{"compound": "α-gallium(III) nitride", "system": "Mn-on-Ga substitution complexed with Be at an interstitial site (Mn_Ga–Beᵢ), charge +1, spin 5/2, about Cs symmetry, nucleus: Mn with 4 N at 1.97 to 2.18 Å and 1 Be at 2.28 Å, part of the defect and with the most spin", "method": "DD-PBE0 on HSE06 geometries", "remark": "not checked against measurements; the sign means little, as η is near 1", "quadrupole coupling eQVzz/h of ⁵⁵Mn [MHz]": -73.0}